r2SCAN gives In2Al4P3Sb3 in P3m1 (-1% biaxial strain in the (11-20) plane) an E_strain of 2.105 meV/atom and a mean biaxial stress (tension positive) of -1.293 GPa.

PET-OMat-S (machine-learned potential) gives CsRbCaCl₄ in No. 107 (+2.4% (001) biaxial strain, out-of-plane dimension fixed) an E_strain of 5.171 meV/atom and a mean biaxial stress (tension positive) of 0.903 GPa.

AM05 predicts that Be₅Pt in No. 216 (-3.6% (001) biaxial strain, out-of-plane dimension fixed) has an E_strain of 36.38 meV/atom and a mean biaxial stress (tension positive) of -20.06 GPa.

PET-MAD-S 1.6 (machine-learned potential) gives Sc2AlF9 in P-3m1 (-2.4% biaxial strain in the (0001) plane) an E_strain of 6.041 meV/atom and a mean biaxial stress (tension positive) of -2.785 GPa.

r2SCAN+rVV10 predicts that LuScTe₂BrCl in No. 25 (+3% (001) biaxial strain, out-of-plane dimension fixed) has an E_strain of 16.84 meV/atom and a mean biaxial stress (tension positive) of 2.716 GPa.

MACE-MPA-0+D3(BJ) (machine-learned potential) gives CsRbGeBr₄ in No. 107 (under biaxial strain of -1% in the (110) plane) an E_strain of 0.690 meV/atom and a mean biaxial stress (tension positive) of -0.296 GPa.

PET-OMAD-S (machine-learned potential) predicts that ditantalum silicide (Ta₂Si) in No. 140 (under biaxial strain of +1.2% in the (110) plane) has an E_strain of 4.618 meV/atom and a mean biaxial stress (tension positive) of 3.819 GPa.

r2SCAN predicts that rock salt magnesium telluride (under biaxial strain of +3% in the (111) plane) has an E_strain of 14.97 meV/atom and a mean biaxial stress (tension positive) of 2.914 GPa.

PET-OMAD-S (machine-learned potential) predicts that HfSb2 in P4/nmm (+2.25% shear strain between [110] and [001]) has an E_strain of 1.671 meV/atom and a shear stress τ of 1.005 GPa.

r2SCAN gives InGaSSe2 in Cc (-1.5% biaxial strain in the (010) plane, other dimensions held) an E_strain of 2.867 meV/atom and a mean biaxial stress (tension positive) of -1.201 GPa.

LDA gives Mg₂AgGaTe₄ in No. 121 (+3% [001] uniaxial strain) an E_strain of 2.378 meV/atom and an applied uniaxial stress (σ > 0 for tension) of 0.875 GPa.

MACE-MPA-0 (machine-learned potential) predicts that TaNbCo₆Al₄ in No. 139 (under biaxial strain of -1.5% in the (001) plane) has an E_strain of 4.949 meV/atom and a mean biaxial stress (tension positive) of -4.259 GPa.